Simulation summary

[DFT (r2SCAN)] amorphous In-Ga-Zn oxide (In:Ga:Zn = 1:3:6), In atom (neighbours O at 2.07, 2.07, 2.12, 2.13 and 2.20 Å; nearest metal Zn at 3.18 Å; 5.12 Å from the defect) at an O vacancy (charge +1; the missing O was bonded to 2 Ga and 1 Zn; nearest metals Ga at 1.1 Å, Ga at 2.1 Å, Zn at 2.4 Å, Zn at 3.1 Å and Zn at 3.6 Å) (remark: a learned potential made the glass; this form is never the stable one in HSE06): s-channel spin population in the atom's projector augmented-wave sphere = 0.001 electrons, l = 1 projected spin population in the atom's PAW augmentation sphere = 0.001 electrons, local d spin magnetization in the PAW sphere = 0.001 electrons
[LAK on r2SCAN geometries] amorphous Ga-Zn-O with Ga:Zn = 2:1, O atom (neighbours Zn at 1.86 Å (which has 3 O), Zn at 1.90 Å (4 O), Zn at 1.91 Å (4 O); 2.55 Å from the defect) at interstitial H (charge 0; as H on metal; nearest metals Zn at 1.7 Å, Zn at 2.8 Å, Ga at 3.2 Å, Ga at 3.3 Å and Ga at 3.4 Å) (remark: a learned potential made the glass; this form is never the stable one in HSE06): s-channel spin population in the atom's projector augmented-wave sphere = 0.005 electrons, l = 1 projected spin population in the atom's PAW augmentation sphere = 0.189 electrons
[DFT (r2SCAN)] amorphous multicomponent oxide with In, Ga and Zn cations in a mole ratio of 1:1:2, In atom (neighbours O at 2.06, 2.12, 2.14 and 2.37 Å; nearest metal Zn at 2.80 Å; 1.93 Å from the defect) with the most spin in its sphere at an O vacancy holding one H (charge 0; as H on metal; the missing O was bonded to 2 Ga and 1 Zn; nearest metals In at 1.9 Å, Zn at 2.2 Å, Ga at 2.7 Å, In at 3.0 Å and Ga at 3.1 Å) (remark: a learned potential made the glass; it may ionize in a larger cell; this form is never the stable one in HSE06): s-channel spin population in the atom's projector augmented-wave sphere = 0.126 electrons, l = 1 projected spin population in the atom's PAW augmentation sphere = 0.073 electrons, local d spin magnetization in the PAW sphere = 0.007 electrons
[HSE06 on r2SCAN geometries] amorphous multicomponent oxide with In, Ga and Zn cations in a mole ratio of 3:2:1, In atom (neighbours O at 2.10, 2.12, 2.12, 2.17 and 2.19 Å; nearest metal Ga at 3.00 Å; 3.94 Å from the defect) at an O vacancy (charge +1; the missing O was bonded to 1 In, 1 Ga and 2 Zn; nearest metals Ga at 1.9 Å, Zn at 2.2 Å, Zn at 2.2 Å, In at 2.4 Å and In at 3.5 Å) (remark: a learned potential made the glass; it may ionize in a larger cell; this form is never the stable one in HSE06): s-channel spin population in the atom's projector augmented-wave sphere = 0.004 electrons, l = 1 projected spin population in the atom's PAW augmentation sphere = 0.002 electrons, local d spin magnetization in the PAW sphere = 0.001 electrons
[HSE06 on r2SCAN geometries] amorphous multicomponent oxide with In, Ga and Zn cations in a mole ratio of 1:4:1, Ga atom (neighbours O at 1.83, 1.86, 1.88 and 1.90 Å; nearest metal Zn at 2.84 Å; 4.01 Å from the defect) at an O vacancy (charge +1; the missing O was bonded to 3 Ga; nearest metals Ga at 1.6 Å, Ga at 1.8 Å, Ga at 2.4 Å, Ga at 3.6 Å and Ga at 3.7 Å) (remark: a learned potential made the glass; this form is never the stable one in HSE06): s-channel spin population in the atom's projector augmented-wave sphere = 0.003 electrons, l = 1 projected spin population in the atom's PAW augmentation sphere = 0.005 electrons, local d spin magnetization in the PAW sphere = 0.002 electrons
[HSE06 on r2SCAN geometries] amorphous multicomponent oxide with In, Ga and Zn cations in a mole ratio of 4:2:3, Zn atom (neighbours O at 1.97, 1.98, 2.13 and 2.27 Å; nearest metal In at 3.04 Å; 2.03 Å from the defect) at an O vacancy (charge +1; the missing O was bonded to 3 In and 1 Zn; nearest metals Zn at 2.0 Å, In at 2.1 Å, In at 2.5 Å, In at 3.0 Å and Zn at 3.6 Å) (remark: a learned potential made the glass; it may ionize in a larger cell; this form is never the stable one in HSE06): s-channel spin population in the atom's projector augmented-wave sphere = 0.025 electrons, l = 1 projected spin population in the atom's PAW augmentation sphere = 0.015 electrons, local d spin magnetization in the PAW sphere = 0.002 electrons
[HSE06 on r2SCAN geometries] amorphous multicomponent oxide with In, Ga and Zn cations in a mole ratio of 3:1:2, In atom (neighbours O at 2.03, 2.08, 2.16, 2.19 and 2.21 Å; nearest metal Zn at 3.13 Å; 2.21 Å from the defect) at an O vacancy (charge +1; the missing O was bonded to 2 In, 1 Ga and 1 Zn; nearest metals Ga at 1.8 Å, In at 2.2 Å, In at 2.6 Å, Zn at 2.7 Å and Ga at 3.7 Å) (remark: a learned potential made the glass; it may ionize in a larger cell; this form is never the stable one in HSE06): s-channel spin population in the atom's projector augmented-wave sphere = 0.004 electrons, l = 1 projected spin population in the atom's PAW augmentation sphere = 0.004 electrons, local d spin magnetization in the PAW sphere = 0.004 electrons
[HSE06 on r2SCAN geometries] a-InGaZnO4 at a low density of 5.53 g/cm³, In atom (neighbours O at 2.04, 2.07, 2.15 and 2.16 Å; nearest metal Ga at 3.10 Å; 2.19 Å from the defect) at an O vacancy (charge +1; the missing O was bonded to 2 In and 1 Ga; nearest metals In at 2.0 Å, In at 2.2 Å, Ga at 2.8 Å, Zn at 3.8 Å and Zn at 4.0 Å) (remark: a learned potential made the glass; this form is never the stable one in HSE06): s-channel spin population in the atom's projector augmented-wave sphere = 0.026 electrons, l = 1 projected spin population in the atom's PAW augmentation sphere = 0.027 electrons, local d spin magnetization in the PAW sphere = 0.012 electrons